First-principles data

When Ta<sub>4</sub>VN<sub>5</sub> (space group P-6m2, hexagonal) is calculated with OFR2, the density of states within about 0.2 eV of the Fermi level is 0.049 states/eV per atom.